| Formula | Symmetry | Case | Method | Remark | Result |
|---|---|---|---|---|---|
| KNi$_2$Sb$_2$P$_2$ | Immm | - | DFT (LDA) | - | N(E) within ~0.4 eV of E$_F$ 0.440 states/eV per atom |
| Cu$_2$SiSe$_3$ | Imm2 | - | r2SCAN+SOC | - | N(E) within ~0.4 eV of E$_F$ 0.113 states/eV per atom |
| ZrRu6P4 | P-6m2 | neutral P vacancy (6-fold site), 33-atom cell | DFT (r2SCAN) | - | N(E) within ~0.4 eV of E$_F$ 0.459 states/eV per atom |
| NbW2S4Te2 | P1 | neutral Te vacancy (site 2 of 2), 36-atom cell | rVV10 | - | N(E) within ~0.4 eV of E$_F$ 0.414 states/eV per atom |
| MgCdB$_4$ | Pmmm | - | WC | - | N(E) within ~0.4 eV of E$_F$ 0.212 states/eV per atom |
| Sc$_6$P$_3$As$_2$Sb | C2/m | neutral $\mathrm{V_{P}}$ center (site 2 of 2), 36 atoms/cell | HSEsol | - | N(E) within ~0.4 eV of E$_F$ 0.163 states/eV per atom |
| Au6Ag5In | Immm | - | hybrid DFT (HSE06) | - | N(E) within ~0.4 eV of E$_F$ 0.236 states/eV per atom |
| Ta$_5$Nb$_6$Pd | Immm | - | hybrid DFT (HSE06) | - | N(E) within ~0.4 eV of E$_F$ 0.798 states/eV per atom |
| Y3Ni6Al2 | Im-3m | Hf substituting for Y, 1 in 12 | DFT (r2SCAN) | - | N(E) within ~0.4 eV of E$_F$ 0.620 states/eV per atom |
| RuRhPtAl$_3$ | Amm2 | neutral $\mathrm{V_{Al}}$ center (next to 6 Al, 2 Pt, 2 Rh and 4 Ru), 24 atoms/cell | r2SCAN-L | - | N(E) within ~0.4 eV of E$_F$ 0.260 states/eV per atom |
| Ti$_4$RuNi$_3$Si$_4$ | Pm | $\mathrm{Bi_{Si}}$ center (site 4 of 4), 1 of 8 replaced | DFT (PBEsol) | - | N(E) within ~0.4 eV of E$_F$ 0.671 states/eV per atom |
| rock-salt CdSe | - | - | hybrid DFT (HSE06) | - | N(E) within ~0.4 eV of E$_F$ 0.135 states/eV per atom |
| Cu$_3$SbSe$_4$ | I$\bar{4}$2m | $\mathrm{As_{Sb}}$ center, 1 of 4 replaced | BEEF-vdW | - | N(E) within ~0.4 eV of E$_F$ 0.467 states/eV per atom |
| Y$_3$NiPtAg$_3$ | P$\bar{6}$2c | - | DFT (r2SCAN) | - | N(E) within ~0.4 eV of E$_F$ 0.583 states/eV per atom; energy of mixing ΔE$_{mix}$ (reference states: Y$_3$Pt$_2$Ag$_3$ and Y$_3$Ni$_2$Ag$_3$, both in space group P$\bar{6}$2m) 4.572 meV/atom |
| Ir$_3$B$_2$ | Fdd2 | neutral $\mathrm{V_{Ir}}$ center (site 2 of 2), 30 atoms/cell | TASK | - | N(E) within ~0.4 eV of E$_F$ 0.486 states/eV per atom |
| Ag$_4$Au$_4$Ga$_2$Sb | C2/m | - | r2SCAN-L | doubtful: the k-mesh, or the interpolation on it, may be too coarse | N(E) within ~0.4 eV of E$_F$ 0.310 states/eV per atom |